{"formula": "MoH2Cp2 adsorbed on Mo(110)", "xc": "rev-vdW-DF2", "remark": "this method missed its lab check on binding energies; some starts fell apart, so it may be short-lived", "G_ads (harmonic), 10 Pa, 200 °C [eV]": -1.68, "G_ads (harmonic), 10 Pa, 300 °C [eV]": -1.39, "G_ads (harmonic), 10 Pa, 400 °C [eV]": -1.10}
{"formula": "MoOI4 on the Si-terminated (110) surface of Mo3Si", "xc": "r2SCAN+rVV10//rev-vdW-DF2", "remark": "the same calculation in rev-vdW-DF2 missed its lab check on binding energies", "G_ads (harmonic), 10 Pa, 200 °C [eV]": -3.11, "G_ads (harmonic), 10 Pa, 300 °C [eV]": -2.81, "G_ads (harmonic), 10 Pa, 400 °C [eV]": -2.51}
{"formula": "HF adsorbed on Al-terminated θ-CuAl2(001)", "xc": "rev-vdW-DF2", "remark": "this method missed its lab check on binding energies; some starts fell apart, so it may be short-lived", "G_ads (harmonic), 10 Pa, 200 °C [eV]": 0.75, "G_ads (harmonic), 10 Pa, 300 °C [eV]": 0.95, "G_ads (harmonic), 10 Pa, 400 °C [eV]": 1.14}
{"formula": "CH2CH2CH2CH2CHCH ring adsorbed on Cu(111)", "xc": "r2SCAN+rVV10//rev-vdW-DF2", "remark": "the same calculation in rev-vdW-DF2 missed its lab check on binding energies", "G_ads (harmonic), 10 Pa, 200 °C [eV]": 0.35, "G_ads (harmonic), 10 Pa, 300 °C [eV]": 0.59, "G_ads (harmonic), 10 Pa, 400 °C [eV]": 0.82}
{"formula": "CH2NH adsorbed on the Ru(10-11) surface", "xc": "RPBE//rev-vdW-DF2", "remark": "the same calculation in rev-vdW-DF2 missed its lab check on binding energies", "G_ads (harmonic), 10 Pa, 200 °C [eV]": -0.16, "G_ads (harmonic), 10 Pa, 300 °C [eV]": 0.12, "G_ads (harmonic), 10 Pa, 400 °C [eV]": 0.39}
{"formula": "SiBrCl3 on (131)-oriented C54 TiSi2 with a mixed Si/Ti terminating layer (crystal axes chosen so that a < b < c)", "xc": "optB88-vdW//rev-vdW-DF2", "remark": "the same calculation in rev-vdW-DF2 missed its lab check on binding energies", "G_ads (harmonic), 10 Pa, 200 °C [eV]": 0.21, "G_ads (harmonic), 10 Pa, 300 °C [eV]": 0.45, "G_ads (harmonic), 10 Pa, 400 °C [eV]": 0.69}
{"formula": "NH3 adsorbed on Si-terminated t-MoSi2(112)", "xc": "rev-vdW-DF2", "remark": "this method missed its lab check on binding energies", "G_ads (harmonic), 10 Pa, 200 °C [eV]": 0.21, "G_ads (harmonic), 10 Pa, 300 °C [eV]": 0.43, "G_ads (harmonic), 10 Pa, 400 °C [eV]": 0.64}
{"formula": "Al/Ir-terminated IrAl(110) with adsorbed AlClI2", "xc": "RPBE//rev-vdW-DF2", "remark": "the same calculation in rev-vdW-DF2 missed its lab check on binding energies", "G_ads (harmonic), 10 Pa, 200 °C [eV]": -0.62, "G_ads (harmonic), 10 Pa, 300 °C [eV]": -0.35, "G_ads (harmonic), 10 Pa, 400 °C [eV]": -0.08}
{"formula": "H2O on the Ru/Si-terminated CsCl-type RuSi(110) surface", "xc": "r2SCAN+rVV10//rev-vdW-DF2", "remark": "the same calculation in rev-vdW-DF2 missed its lab check on binding energies", "G_ads (harmonic), 10 Pa, 200 °C [eV]": 0.49, "G_ads (harmonic), 10 Pa, 300 °C [eV]": 0.69, "G_ads (harmonic), 10 Pa, 400 °C [eV]": 0.90}
{"formula": "C2H4 adsorbed on Si-terminated TaSi2(10-12)", "xc": "rev-vdW-DF2", "remark": "this method missed its lab check on binding energies", "G_ads (harmonic), 10 Pa, 200 °C [eV]": 0.21, "G_ads (harmonic), 10 Pa, 300 °C [eV]": 0.47, "G_ads (harmonic), 10 Pa, 400 °C [eV]": 0.73}
{"formula": "ZrBr3 adsorbed on Si-terminated ZrSi2(021) (axes c < a < b)", "xc": "optB88-vdW//rev-vdW-DF2", "remark": "the same calculation in rev-vdW-DF2 missed its lab check on binding energies", "G_ads (harmonic), 10 Pa, 200 °C [eV]": -2.08, "G_ads (harmonic), 10 Pa, 300 °C [eV]": -1.80, "G_ads (harmonic), 10 Pa, 400 °C [eV]": -1.51}
{"formula": "CO adsorbed on N/Ti-terminated TiN(100)", "xc": "r2SCAN+rVV10//rev-vdW-DF2", "remark": "the same calculation in rev-vdW-DF2 missed its lab check on binding energies", "G_ads (harmonic), 10 Pa, 200 °C [eV]": 0.17, "G_ads (harmonic), 10 Pa, 300 °C [eV]": 0.39, "G_ads (harmonic), 10 Pa, 400 °C [eV]": 0.61}
{"formula": "cyclo[CH2CH2CH2CHCH] on Si-terminated PtSi(011) (axes b < a < c)", "xc": "r2SCAN+rVV10//rev-vdW-DF2", "remark": "the same calculation in rev-vdW-DF2 missed its lab check on binding energies", "G_ads (harmonic), 10 Pa, 200 °C [eV]": -0.77, "G_ads (harmonic), 10 Pa, 300 °C [eV]": -0.49, "G_ads (harmonic), 10 Pa, 400 °C [eV]": -0.21}
{"formula": "Al/Ni-terminated NiAl(110) with adsorbed N2", "xc": "r2SCAN+rVV10//rev-vdW-DF2", "remark": "the same calculation in rev-vdW-DF2 missed its lab check on binding energies", "G_ads (harmonic), 10 Pa, 200 °C [eV]": 0.85, "G_ads (harmonic), 10 Pa, 300 °C [eV]": 1.07, "G_ads (harmonic), 10 Pa, 400 °C [eV]": 1.28}
{"formula": "PF3 adsorbed on the Ir(111) surface", "xc": "RPBE//rev-vdW-DF2", "remark": "the same calculation in rev-vdW-DF2 missed its lab check on binding energies", "G_ads (harmonic), 10 Pa, 200 °C [eV]": -0.03, "G_ads (harmonic), 10 Pa, 300 °C [eV]": 0.22, "G_ads (harmonic), 10 Pa, 400 °C [eV]": 0.47}
{"formula": "SiH2F2 on the Si-terminated (10-12) surface of NbSi2", "xc": "rev-vdW-DF2", "remark": "this method missed its lab check on binding energies; some starts fell apart, so it may be short-lived", "G_ads (harmonic), 10 Pa, 200 °C [eV]": 0.40, "G_ads (harmonic), 10 Pa, 300 °C [eV]": 0.66, "G_ads (harmonic), 10 Pa, 400 °C [eV]": 0.91}
{"formula": "Al(CH3)3 adsorbed on the Rh(211) surface", "xc": "r2SCAN+rVV10//rev-vdW-DF2", "remark": "the same calculation in rev-vdW-DF2 missed its lab check on binding energies; some starts fell apart, so it may be short-lived; the slab's lower magnetic state isn't used", "G_ads (harmonic), 10 Pa, 200 °C [eV]": -1.43, "G_ads (harmonic), 10 Pa, 300 °C [eV]": -1.13, "G_ads (harmonic), 10 Pa, 400 °C [eV]": -0.84}
{"formula": "(CH3)3CNH2 adsorbed on N-terminated ε-TaN(10-11)", "xc": "r2SCAN+rVV10//rev-vdW-DF2", "remark": "the same calculation in rev-vdW-DF2 missed its lab check on binding energies", "G_ads (harmonic), 10 Pa, 200 °C [eV]": -0.82, "G_ads (harmonic), 10 Pa, 300 °C [eV]": -0.55, "G_ads (harmonic), 10 Pa, 400 °C [eV]": -0.29}
{"formula": "dmbd adsorbed on Al-terminated RuAl(100)", "case": "dmbd: 2,3-dimethylbutadiene", "xc": "r2SCAN+rVV10//rev-vdW-DF2", "remark": "the same calculation in rev-vdW-DF2 missed its lab check on binding energies", "G_ads (harmonic), 10 Pa, 200 °C [eV]": -0.58, "G_ads (harmonic), 10 Pa, 300 °C [eV]": -0.30, "G_ads (harmonic), 10 Pa, 400 °C [eV]": -0.02}
{"formula": "HF on the Si-terminated (110) surface of Mo5Si3", "xc": "RPBE//rev-vdW-DF2", "remark": "the same calculation in rev-vdW-DF2 missed its lab check on binding energies", "G_ads (harmonic), 10 Pa, 200 °C [eV]": 0.86, "G_ads (harmonic), 10 Pa, 300 °C [eV]": 1.04, "G_ads (harmonic), 10 Pa, 400 °C [eV]": 1.22}
{"formula": "N2O adsorbed on Ni(111)", "xc": "r2SCAN+rVV10//rev-vdW-DF2", "remark": "the same calculation in rev-vdW-DF2 missed its lab check on binding energies", "G_ads (harmonic), 10 Pa, 200 °C [eV]": 0.22, "G_ads (harmonic), 10 Pa, 300 °C [eV]": 0.47, "G_ads (harmonic), 10 Pa, 400 °C [eV]": 0.72}
{"formula": "AlH2(N(CH3)2)* on mixed Al/Rh-terminated RhAl(110)", "xc": "rev-vdW-DF2", "remark": "this method missed its lab check on binding energies", "G_ads (harmonic), 10 Pa, 200 °C [eV]": -1.99, "G_ads (harmonic), 10 Pa, 300 °C [eV]": -1.75, "G_ads (harmonic), 10 Pa, 400 °C [eV]": -1.51}